compound, system, method, remark, result
otherwise H-terminated Si(110), "band of the bend of H bonded to two Si (one mode per cell) at the reacting site after the step SiH2CH3* → SiH* + CH4(g) (at two bonded surface atoms (Si-SiH2CH3 and Si-H)), 1.3 nm² supercell", rev-vdW-DF2, not checked against measurements; the product may have lower forms, IR intensity per cell with the field normal to the surface 1.8 km/mol
hydroxylated (-111) surface of monoclinic HfO2 with 2.3 terminal OH/nm² and 2.3 bridging OH/nm², "band of the skeletal bend at C bonded to Mo and O (mixed with the skeletal bend at Mo bonded to five C and O; the 2nd highest in wavenumber of 3 such; one mode per cell) at the reacting site after the step Mo(CO)6 → Mo(CO)5* + CO, 1.3 nm² supercell", DFT-PBEsol, not checked against measurements; the product may have lower forms, IR intensity per cell with the field normal to the surface 0.7 km/mol
clean Si0.25Ge0.75(001)-2×1, "band of the antisymmetric deformation of SiH3 bonded to Si (mixed with the scissor of SiH2 bonded to two Si; 3 modes per cell) at the reacting site after the step Si2H6(g) → Si2H5* + H* (at the two atoms of one dimer (bare Si and bare Si)), 2.5 nm² supercell", DFT-PBEsol, "not checked against measurements; the product may have lower forms; rough, from few k-points", IR intensity per cell summed over both in-plane directions 200 km/mol
Cu(111) with no preadsorbed species, "band of the in-plane vibration of H bonded to three Cu (the lower in wavenumber of 2 such; one mode per cell) at the reacting site after the step aniline → NHPh* + H* (aniline dissociates at a bond to H), 0.9 nm² supercell", r²SCAN+rVV10, not checked against measurements; the product may have lower forms, IR intensity per cell with the field normal to the surface 0.0 km/mol
β-Si3N4(0001) with surface densities of 6.0 nm⁻² for NH2 and 6.0 nm⁻² for NH, "band of the scissor of NH2 bonded to Si (one mode per cell) at the reacting site after the step N-H* + SiMe3Cl → N-SiMe2Cl* + CH4, 1.5 nm² supercell", DFT-PBEsol, "not checked against measurements; the product may have lower forms; rough, from few k-points", IR intensity per cell summed over both in-plane directions 15 km/mol
bare Ru(0001), "band of the skeletal bend at Ru bonded to C and 9 Ru (mixed with the skeletal bend at CH2 bonded to C and three Ru; antisymmetric Ru-C stretch of CH2 bonded to C and three Ru; one mode per cell) at the reacting site before the step Et* + H* → C2H6 (earlier: C2H6 dissociates at a bond to H), 1.0 nm² cell", DFT-PBEsol, not checked against measurements, IR intensity per cell with the field normal to the surface 0.0 km/mol
hydroxylated (101) face of α-cristobalite SiO2 with 4.9 OH nm⁻² present as single silanols, "band of the bend of OH bonded to Si (mixed with the motion of the slab's own bonds; the 2nd highest in wavenumber of 3 such; one mode per cell) at the reacting site before the step Hf-O-H* + HfCl4 → Hf-O-HfCl3* + HCl (earlier: HfCl4 binds at O-H and loses Cl as HCl, then H2O replaces the grafted group's Cl with OH, releasing HCl (three times)), 1.6 nm² supercell", DFT-PBEsol, "not checked against measurements; rough, from few k-points", IR intensity per cell summed over both in-plane directions 76 km/mol
"Ge(100)-(2×1), with one H on each dimer atom", "band of the skeletal bend at N bonded to two C and Ge (mixed with the Ge-N stretch of N bonded to two C and Ge; skeletal bend at Ge bonded to three Ge and N; one mode per cell) at the reacting site after the step Ge-H* + SiMe3(NMe2) → Ge-NMe2* + SiHMe3, 1.3 nm² cell", DFT-PBEsol, not checked against measurements; the product may have lower forms, IR intensity per cell with the field normal to the surface 1.4 km/mol
"hydroxylated α-Al2O3(0001), with 15.3 bridging OH per nm²", "band of the Al-O stretch of OH bonded to two Al and Hf (mixed with the motion of the slab's own bonds; Hf-O stretch of OH bonded to Hf; one mode per cell) at the reacting site after the step O-HfCl3* + H2O → O-HfCl2(OH)* + HCl (earlier: HfCl4 binds at O-H and loses Cl as HCl), 1.4 nm² cell", DFT-PBEsol, "not checked against measurements; the product may have lower forms; less sure, as it couples to atoms that were held; rough, from few k-points", IR intensity per cell summed over both in-plane directions 400 km/mol
bare AlN(10-10), "band of the antisymmetric deformation of CH3 bonded to N (mixed with the umbrella of CH3 bonded to N; the lower in wavenumber of 2 such; 2 modes per cell) at the reacting site after the step SiMe3(NMe2) → SiMe3* + NMe2*, 0.9 nm² cell", r²SCAN+rVV10, not checked against measurements; the product may have lower forms, IR intensity per cell with the field normal to the surface 2.0 km/mol
OH-terminated amorphous InGaZnO4 (6.9 OH nm⁻²), "band of the Ga-O stretch of OH bonded to Ga (the higher in wavenumber of 2 such; one mode per cell), 1.2 nm² supercell", rev-vdW-DF2, "not checked against measurements; one small patch, and a learned potential made the glass", IR intensity per cell with the field normal to the surface 20 km/mol
hydroxylated cubic bixbyite In2O3(111) at a bridging OH coverage of 3.4 per nm², "band of the bend of OH bonded to three In (the higher in wavenumber of 2 such; one mode per cell) at the reacting site before the step O-H* + MoO2Cl2 → O-MoO2Cl* + HCl, 1.8 nm² supercell", rev-vdW-DF2, not checked against measurements, IR intensity per cell with the field normal to the surface 1.0 km/mol
clean Si0.5Ge0.5(001)-2×1, "band of the wag of AsH2 bonded to Si (one mode per cell) at the reacting site after the step AsH3(g) → AsH2* + H* (at the two atoms of one dimer (bare Si and bare Si)), 2.5 nm² supercell", DFT-PBEsol, "not checked against measurements; the product may have lower forms; rough, from few k-points", IR intensity per cell summed over both in-plane directions 44 km/mol
hydroxylated monoclinic ZrO2(-111) (bridging OH density 4.5 nm⁻²), "band of the bend of OH bonded to two Zr (the higher in wavenumber of 2 such; 4 modes per cell) at the reacting site before the step O-H* + MoO2Cl2 → O-MoO2Cl* + HCl, 1.3 nm² supercell", DFT-PBEsol, "not checked against measurements; rough, from few k-points", IR intensity per cell summed over both in-plane directions 590 km/mol